According to r2SCAN meta-GGA, cleavage on the (110) plane of GaN in F-43m (cut between atomic planes 1.59 Å apart, with Ga and N outermost on both sides) has a decohesion energy without relaxation at a separation of 1.05 Å beyond the equilibrium interplanar spacing of 3.245 J m-2, a decohesion energy without relaxation at a separation of 1.4 Å beyond the equilibrium interplanar spacing of 4.000 J m-2, a decohesion energy without relaxation at a separation of 1.9 Å beyond the equilibrium interplanar spacing of 4.595 J m-2, a decohesion energy without relaxation at a separation of 2.6 Å beyond the equilibrium interplanar spacing of 4.933 J m-2, a decohesion energy without relaxation at a separation of 3.6 Å beyond the equilibrium interplanar spacing of 5.065 J m-2 and an unrelaxed cleavage energy at full separation of 5.102 J m-2.

According to HSE06-D3(BJ)//r²SCAN+rVV10 with a CCSD(T) cluster correction, the etch step (*Si)3Si(OCH3) + HCl(g) → (*Si)2SiCl(OCH3) + *SiH (HCl breaking the Si-Si back bond) on H-terminated Si(111) (one H per surface Si atom) (1.15 nm² cell) (remark: r2SCAN+rVV10 missed its lab check on barriers) has an activation barrier relative to the adsorbed reactants of 2.09 eV, an E(TS) − E(separated reactants) of 1.80 eV and an energy barrier for the reverse reaction of 1.86 eV.

At the r2SCAN meta-GGA level, the (Ti_Hf + F_O) complex in ZrHfO4 in Pc, #7 (an ordered alloy, in its lowest form at each charge) (remark: not checked against measurements) shows a relaxation volume for q = +1, E_F at the VBM of -3.6 Å³, a trace of the relaxation volume tensor for q = +1, E_F at the CBM of -1.5 Å³, a change in formation energy per unit tensile biaxial strain in the (001) plane for charge state +1 with the Fermi level at the valence band maximum of 59 meV/% and a linear coefficient of E_f(ε) for uniaxial stress in the [100] direction, ε > 0 in tension, charge state +1, ε_F at the VBM of -16 meV/%.

According to r²SCAN+rVV10, a neutral Sb atom on N's site in clean GaN(0001)-(2×2) with Ga adatoms (1.05 nm² cell) (remark: includes a rearrangement of the surface) has a mean Sb-host bond length in the third subsurface layer of 2.49 Å.

According to harmonic transition-state theory on r²SCAN+rVV10//rev-vdW-DF2, the reaction SiCl* + H* → HCl* + Si* on Ni/Si-terminated NiSi(010) (axes b < a < c) (remark: the same calculation in rev-vdW-DF2 missed its lab check on barriers; only an estimate, as no saddle converged) has a base-10 logarithm of the per-site forward rate constant in s⁻¹ at 200 °C and unit coverages of -4.0, a base-10 logarithm of the per-site forward rate constant in s⁻¹ at 300 °C and unit coverages of -0.7, a base-10 logarithm of the per-site forward rate constant in s⁻¹ at 400 °C and unit coverages of 1.6 and a base-10 logarithm of the per-site reverse rate constant in s⁻¹ at 300 °C and unit coverages of 13.1.

According to r²SCAN+rVV10, one S atom on free-standing monolayer 1H-MoS2 with two S vacancies, one in each face and as close as they can be (at the transition state for passing through) (remark: bonds of the sheet break open; changing places with one of the sheet's atoms may be far easier) has a total magnetic moment of 2 μB.

According to r²SCAN + transition-state theory, interstitial H in amorphous In2O3 (in cells of 150 atoms) (150-atom sample no. 3) (remark: a learned potential made the glass; not checked against measurements) has a proton-to-deuteron diffusion coefficient ratio at 100 °C of 2.4, a proton-to-deuteron diffusion coefficient ratio at 200 °C of 1.9, a proton-to-deuteron diffusion coefficient ratio at 300 °C of 1.6 and a proton-to-deuteron diffusion coefficient ratio at 400 °C of 1.5.

At the r²SCAN molecular dynamics level, one impact of a neutral 5 eV Cl atom on free sheet of graphene (incident along the normal, aimed at a point 0.1 Å from the highest C atom, on a line that passes 0.10 Å from C at the top and 1.36 Å from C at the top, slab at 0 K) (remark: one trajectory, not a mean) shows a maximum depth d_max of Cl below the topmost host atom (negative above it) of -1.48 Å, a minimum projectile–C separation during the impact of 1.48 Å and a maximum recoil energy of any C target atom of 1.90 eV.